At the r2SCAN+rVV10 level, a vacuum-separated Hf$_{0.5}$Zr$_{0.5}$O$_{2}$ (001) slab containing 6 cation planes and constructed from the non-centrosymmetric orthorhombic structure (space group Pca2_1) (polar axis c, Hf and Zr in alternate planes, 1×2 cell, with 2 × (OH⁻ added on the positive face and H⁺ added on the negative face), doped with 2 In for Hf and 1 O vacancy per 53 Å² cell, dopants in the outermost cation layer at the polarization's positive face) (remark: not checked against measurements; includes a lasting rearrangement of the host; sensitive to the arrangement of H) shows a change in E$_{vac}$(positive polar face) − E$_{vac}$(negative polar face) due to doping of 0.69 eV. At the PBEsol level, the band of the C-H stretch of CH3 bonded to N (the higher in wavenumber of 2 such; 4 modes per cell) at the reacting site after the step O-SiMe3* + Sn(NMe2)4 → O-Sn(NMe2)3* + SiMe3(NMe2) (earlier: SiMe3(NMe2) binds at O-H and loses NMe2 as HNMe2) on α-cristobalite SiO2(101) with 4.9 single silanols per nm² (1.6 nm² cell) (remark: such values missed their lab check in r2SCAN+rVV10; the product may have lower forms) shows an ω$_{harm}$ (intensity-weighted mean) of 2933 cm^-1. At the PBEsol level, Al_1 on Pd(100) shows a shortest distance to an Pd atom at the transition state of the lowest-barrier hop of 2.30 Å, a vertical distance above the clean surface's outermost atom at the saddle of the minimum-barrier hop of 1.77 Å, a Bader charge at the transition state of the lowest-barrier hop of 1.15 e and an absolute Hirshfeld spin moment of the adatom at the saddle point of the easiest hop of 0.00 μB. According to HSE06+D3(BJ), an O dangling bond (back-bonded to two Hf atoms) with added H near the amorphous HfO$_{2}$/monolayer WS$_{2}$ interface (1.2 Å into the amorphous HfO2 from interface 2) (remark: one site in one model; shallow levels aren't counted; a lower structure may be missing) has an equilibrium defect charge for any Fermi-level position within the band gap of monolayer WS$_{2}$ of 0.00 e. According to HISS, the point defect Ti$_{\mathrm{Ga}}$ in zinc-blende GaP (F$\bar{4}$3m) (net spin 0 μB at charge +1 and 1 μB at charge 0) (remark: such values missed their lab check) has a full width at half maximum of the emission band at 0 K for electron capture at charge +1 of 0.19 eV. At the rev-vdW-DF2 level, Zn3/MoS$_{2}$ monolayer, freestanding, with 1 in 16 top S atoms vacant (lowest form found, unreacted with the surface) (remark: the same calculation in r2SCAN+rVV10 missed its lab check; each separated part has a vacancy of its own) shows a per-atom dissociation energy of the supported cluster into isolated adatoms of 0.10 eV and a detachment energy of one atom to an isolated adatom of 0.03 eV. According to optB88-vdW//rev-vdW-DF2, the reaction Ta(NH2)Br5* → TaBr5* + NH2* on N-terminated ε-TaN(10-11) (remark: the same calculation in rev-vdW-DF2 missed its lab check; the path may rise further; only an estimate, as no saddle converged; a reactant or product has no intact minimum; further bonds break past the saddle) has an activation energy (E$_{a}$) relative to the adsorbed reactant state of 0.42 eV. According to rev-vdW-DF2//r2SCAN+rVV10, the reaction 1/2 O2(g) → O(surface) on initially bare Si0.5Ge0.5(100), with buckled dimers (p(2×2)), after adsorbing 1.6 O per nm² (1.23 nm² cell) (remark: r2SCAN+rVV10 missed its lab check on metals; a rebuilt layer, which a real surface needn't reach; one random arrangement of the alloy) has a mean energy of reaction for building up this coverage from zero of -3.70 eV and a mean ΔE$_{rxn}$ from 0.8 nm⁻² up to this coverage of -3.73 eV.